Calculated properties

BeZn₃TeS₃ (space group No. 8) by BLYP (remark: doubtful: it includes the strain energy of another functional's geometry) => excess enthalpy over a mechanical mixture of I-42m BeZn₃Te₄ and I-42m BeZn₃S₄ 47.30 meV per atom